First-principles data

compound  space group  case  theory  remark  result
AgAlSb4O12  P2/m  +2.25% shear strain between [100] and [010]  PW91  -  D(E) averaged from about 0.4 eV below to about 0.4 eV above EF 0.064 states/eV per atom
Zn6CN2Te  Pmn21  +3.6% biaxial strain in the (100) plane  PET-MAD-S 1.6 (machine-learned potential)  -  strain energy per atom 11.44 meV atom⁻¹; mean biaxial stress (tension positive) 2.760 GPa
gallium antimonide  Fm-3m  -  DFT (PBE)  -  D(E) averaged from about 0.2 eV below to about 0.2 eV above EF 0.591 states/eV per atom; average Fermi velocity 11.31 10⁵ m/s; energy relative to the Pm-3m phase -87.20 meV atom⁻¹
SnGe3  P-4m2  -  DFT-LDA  -  atomic volume 25.4 Å3/atom
NbTaLiNaO6  R3  -1.5% isotropic strain within the (11-20) plane  revPBE  -  calculated lowest direct band-gap energy E_dir 3.050 eV
SnPbBa2O6  Fm-3m  -  RPBE  doubtful  VRH shear modulus G 66.47 GPa; VRH Young's modulus 161.4 GPa; c11 194.8 GPa; c12 43.58 GPa; c44 61.00 GPa; Poisson's ratio from the Hill-averaged bulk and shear moduli 0.214
VScPSb  P6_3mc  under 20 GPa pressure  DFT-LDA  doubtful  D(E) averaged from about 0.2 eV below to about 0.2 eV above EF 0.242 states/eV per atom
TiZr3O8  P-4m2  -  DFT (PBEsol)  -  a 3.531 Å; cell length c 10.31 Å; ρ_calc 5.804 g/cm^3; mean NN distance 2.026 Å; min. Ti–1NN distance 1.982 Å; maximum first-shell bond length around titanium 1.982 Å
titanium monosilicide  Pm-3m  under 1.5 GPa pressure  WC  -  D(E) averaged from about 0.2 eV below to about 0.2 eV above EF 1.519 states/eV per atom; average Fermi velocity 2.613 10⁵ m/s
Sc2InGaSe6  R3  +2% biaxial strain in the (0001) plane  SevenNet-0 (machine-learned potential)  -  strain energy per atom 5.413 meV atom⁻¹; mean biaxial stress (tension positive) 1.748 GPa
Hg6SeTe5  P3m1  +3.6% shear, axes [1-100] and [0001]  Stillinger-Weber (force field)  -  strain energy per atom 1.764 meV atom⁻¹; shear stress 0.478 GPa
Li2CdMn3O8  R-3m  +1.5% biaxial strain in the (11-20) plane  MACE-MPA-0 (machine-learned potential)  -  strain energy per atom 3.026 meV atom⁻¹; mean biaxial stress (tension positive) 2.698 GPa